Within HSE06+D3(BJ), Hf2ZrS3Se3 [P3m1] (at 2 GPa) is found to have a volume per atom of 21.6 Å³ per atom.
orthorhombic LiAgSe [Pmn2₁] was studied in M06, where its computed band gap Eg equals 2.39 eV.